First-principles data

Within optB88-vdW//r²SCAN+rVV10, butyltrihydroxysilane adsorbed on bare W(110) (1.13 nm² cell) (remark: not checked against measurements; the adsorbed molecule has a nearly broken bond) is found to have an adsorption energy for molecular (undissociated) adsorption, negative if favourable of -1.80 eV.
Within optB88-vdW//r²SCAN+rVV10, methoxo(methyl)bis(methylcyclopentadienyl)hafnium adsorbed on a full inhibitor layer of trimethoxy(propyl)silane (bound by Si(nPr)(OMe)3 + H* → SiC5H13O2* + CH4O; 2.8 per nm²) on a-SiO2 slab with 4.1 surface OH per nm² (1.45 nm² cell) (remark: not checked against measurements; one patch of a glass that a learned potential made; the slab has a lower form) is found to have an adsorption energy for molecular (undissociated) adsorption, negative if favourable of -1.00 eV.
Within optB88-vdW//r²SCAN+rVV10, (2,4-dimethylpentadienyl)(ethylcyclopentadienyl)ruthenium adsorbed on a full inhibitor layer of 3-hexyne (bound by hexyne → C6H9* + ½ H2; 3.2 per nm²), less one molecule per cell, on pristine Ru(0001) (1.57 nm² cell) (remark: not checked against measurements) is found to have an adsorption energy for molecular (undissociated) adsorption, negative if favourable of -0.80 eV.
Tricarbonyl(trimethylenemethane)ruthenium adsorbed on a full inhibitor layer of 1,3-dimethylimidazol-2-ylidene (bound by IMe → C5H7N2* + ½ H2; 3.4 per nm²) on pristine Cu(111) (1.48 nm² cell) was studied in rev-vdW-DF2//r²SCAN+rVV10 (remark: not checked against measurements), where its adsorption energy for molecular (undissociated) adsorption, negative if favourable equals -0.37 eV.
Within rev-vdW-DF2//r²SCAN+rVV10, (cyclopentadienyl)tris(dimethylamido)hafnium adsorbed on bare TiN(100) (1.16 nm² cell) (remark: not checked against measurements; crowded by its periodic images) is found to have an adsorption energy for molecular (undissociated) adsorption, negative if favourable of -1.65 eV.
MoO2Br2 adsorbed on a full inhibitor layer of acetic acid (bound by AcOH + OH* → C2H3O2* + H2O; 5.4 per nm²) on amorphous Al2O3 with 7.2 OH per nm² (1.11 nm² cell) was studied in HSE06-D3(BJ)//r²SCAN+rVV10 (remark: not checked against measurements; one patch of a glass that a learned potential made; the reference layer relaxed to a lower form; the slab has a lower form), where its adsorption energy for molecular (undissociated) adsorption, negative if favourable equals -1.00 eV.
(dimethylamino)dimethyl(octyl)silane adsorbed on a-Si3N4 slab terminated by NH2 (4.3 nm⁻²) and NH (4.3 nm⁻²) (2.33 nm² cell) was studied in ωB97M-V//r²SCAN+rVV10 (remark: not checked against measurements; one patch of a glass that a learned potential made; the slab has a lower form), where its adsorption energy for molecular (undissociated) adsorption, negative if favourable equals -1.22 eV.
Within rev-vdW-DF2//r²SCAN+rVV10, HfCl4 adsorbed on a full inhibitor layer of (dimethylamino)trimethylsilane (bound by SiMe3(NMe2) + H* → SiC3H9* + C2H7N; 2.5 per nm²) on a-HfO2 slab with 6.7 surface OH per nm² (1.19 nm² cell) (remark: not checked against measurements; one patch of a glass that a learned potential made) is found to have an adsorption energy for molecular (undissociated) adsorption, negative if favourable of -0.80 eV.
Bis(ethylbenzene)molybdenum adsorbed on pristine Mo(110) (1.12 nm² cell) was studied in optB88-vdW//r²SCAN+rVV10 (remark: not checked against measurements; a structure isn't fully relaxed; crowded by its periodic images; the adsorbed molecule has a nearly broken bond), where its adsorption energy for molecular (undissociated) adsorption, negative if favourable equals -3.22 eV.